Computed values

TaRuFeZn [F-43m] | PBEsol | formation energy -0.19 eV per atom